Simulation summary

HISS run on V_O with NH added near the interface of m-HfO₂(001) on a-SiO₂, 0.7 Å from interface 1, on the monoclinic HfO₂ side (remark: one site in one model; the passivant doesn't stay bonded at the defect; the same calculation in HSE06 missed its lab check) finished: transition level above valence band of monoclinic HfO2 (+3/+2) = 2.17 eV, transition level above valence band of monoclinic HfO2 (0/-2) = 5.56 eV
DD-r2SCAN run on wurtzite OZn [P6₃mc], complex formed by an Ag substitutional on Zn and an In substitutional on Zn (Ag_Zn–In_Zn), ground-state configuration in each charge state (remark: not checked against measurements) finished: lowest principal value of the elastic dipole (positive if it expands the crystal) (charge +1, Fermi level at the valence band top) = 10.4 eV, middle principal value of the elastic dipole (positive if it expands the crystal) (charge +1, Fermi level at the valence band top) = 13.7 eV, highest principal value of the elastic dipole (positive if it expands the crystal) (charge +1, Fermi level at the valence band top) = 18.6 eV